InCo4Pt (P-6m2); DFT (PBEsol); enthalpy of formation 0.2 eV/atom
UPTe (P4/nmm); DFT (PBEsol); frequency of the lowest Γ-point optical mode (negative values denote imaginary frequencies) 35.97 cm-1
Pt3CuIr4 (Fmm2); r2SCAN meta-GGA; DOS within ~0.2 eV of EF 1.215 states/eV per atom
AuIrBa2 (R3m), (0001) plane strained biaxially by -2.4%; r2SCAN meta-GGA; V/N 37 Å³ per atom
Ba3SSe2 (Immm); GLLB-SC (remark: doubtful); electron effective mass m* 0.45 m0
PtSbS (P2_13), under an applied pressure of 6 GPa; vdW-DF2; DOS within ~0.4 eV of EF 0.452 states/eV per atom
Co2Sb3 (R-3c); PET-OMat-S (machine-learned potential); enthalpy of formation -0.1 eV/atom
face-centered cubic palladium; DFT (PBEsol); mean Fermi speed 2.966 10⁵ m/s; VRH shear modulus G 53.45 GPa; Hill-averaged Young's modulus 147.6 GPa; relative energy vs. the P63/mmc polymorph -13.20 meV/atom; Poisson's ratio (Hill) 0.380; vL (polycrystal) 4.777 km s⁻¹; vs measured: shear modulus 48 GPa (polycrystal, 298 K), Young's modulus 123 GPa (fcc), Poisson's ratio 0.39 (fcc, 298 K, annealed), longitudinal speed of sound 4.68 km/s
SiI3F (Pnma), under an applied pressure of 4.5 GPa; PBE0; calculated smallest valence-to-conduction band gap at the same k-point 4.475 eV
ZnIn2GeAs4 (I-42m); SG4; enthalpy of formation -0.1 eV/atom
BiGaIn6 (P4/mmm), (100) plane strained biaxially by -1.5%; MACE-MPA-0 (machine-learned potential); energy difference ΔE with respect to the unstrained lattice 0.110 meV/atom; mean in-plane stress (negative in compression) -0.061 GPa
MnNaPO5 (P-1); PBEsol+DMFT; largest long-lived d-shell local moment in the paramagnetic state 2.885 μB; maximum instantaneous local moment of a d shell 3.082 μB
Al3Co2Mn (I4/mmm); DFT-LDA; DOS within ~0.4 eV of EF 0.682 states/eV per atom; spin polarisation of the electronic states near the Fermi level -41.25 %; largest local magnetic moment (spin contribution) 1.297 μB
Pd5FeSb (P4/mmm), uniaxially strained by -2.25% along [110]; HSEsol; DOS within ~0.4 eV of EF 0.207 states/eV per atom; largest local magnetic moment (spin contribution) 3.920 μB
CoErC (P4_2/mmc), uniaxially strained by +1.6% along [100]; DFT (PBEsol); V/N 14 Å³ per atom
CdCu2O4 (I4_1/a), (001) plane strained biaxially by +1.5%; r2SCAN meta-GGA; V/N 11 Å³ per atom
NiTa7 (Im-3m); DFT (PBEsol); DOS within ~0.2 eV of EF 1.037 states/eV per atom; VRH shear modulus G 63.38 GPa; Hill-averaged Young's modulus 172.6 GPa; C11 293.8 GPa; C12 165.9 GPa; C44 63.00 GPa
BaAl4O7 (C2/c), +3.6% uniaxial strain along [001], other dimensions held; DFT (PBEsol) (remark: doubtful); reciprocal of the direction-averaged inverse hole effective mass 1.977 m0
Ir3Co5Rh (Imm2); MACE-MPA-0 (machine-learned potential); enthalpy of formation 0.1 eV/atom
beta-beryllia, (100) plane strained biaxially by +3%; DFT (PBEsol); reciprocal of the direction-averaged inverse hole effective mass 1.289 m0; optical transition energy (median) 13.32 eV; energy difference ΔE with respect to the unstrained lattice 15.73 meV/atom; mean in-plane stress (negative in compression) 11.70 GPa
RuCo3Ni2 (Amm2); HSE06 hybrid DFT; DOS within ~0.2 eV of EF 0.368 states/eV per atom; spin polarisation of the electronic states near the Fermi level -16.92 %; largest local magnetic moment (spin contribution) 2.172 μB
Y2Mg2O5 (P6_3/mmc); vdW-DF2 (remark: doubtful); reciprocal of the direction-averaged inverse hole effective mass 1.520 m0
Th4N2Bi2SO (C222), (100) plane strained biaxially by +1%; HSE06 hybrid DFT; a 5.896 angstrom; cell parameter along the b axis 13.35 angstrom; c-axis length 5.992 angstrom; crystallographic density Dx 10.01 g/cm3; average nearest-neighbor distance 2.623 angstrom; shortest N–X distance (X in the first shell) 2.464 angstrom
AlGa2InAs4 (P-42m); DFT (PBEsol); B0 66 GPa
UAsTe (P4/nmm); DFT (PBEsol); frequency of the lowest Γ-point optical mode (negative values denote imaginary frequencies) 55.44 cm-1
monoclinic tungsten violet oxide, (001) plane strained biaxially by -0.75%; HSE12; calculated bandgap energy 0.0 eV
Cu2BeSiSe4 (Fmm2); BEEF-vdW; calculated bandgap energy 0.6 eV
KGaOSe (Pmm2); r2SCAN+D4 (remark: doubtful: it includes the strain energy of another functional's geometry); enthalpy of formation -1.3 eV/atom
Fe3GeO4 (I-42m), under an applied pressure of 1.5 GPa; PBEsol+DMFT (remark: not the ground state); calculated bandgap energy 1.7 eV
Pt3CrTe8 (C2/m); r2SCAN+rVV10; DOS within ~0.4 eV of EF 0.273 states/eV per atom; spin polarisation of the electronic states near the Fermi level -0.28 %; largest local magnetic moment (spin contribution) 3.139 μB
CoSmGe (P4/nmm); DFT (PBEsol); V/N 18 Å³ per atom
Mo2WSi2C5 (P3m1); DFT-LDA; enthalpy of formation 0.3 eV/atom